Calculated properties

When the (10-10) surface of NiAs-type NiBi (P6_3/mmc) (thickness t = 10.7 Å) is calculated with r2SCAN, the electron work function is 4.21 eV. When the (100) surface of TiVO4 (I-4m2) (5.7 Å film) is calculated with PBEsol, the electron work function is 4.69 eV. When an atomically thin sheet of CdSnS3 (R3m) (2-layer slab) is calculated with LDA (remark: doubtful), the electron work function is 6.79 eV. We ran PBEsol on the (100) surface of Ti3MoSi2C6 (C2) (thickness t = 4.8 Å) and found that its electron work function is 4.28 eV.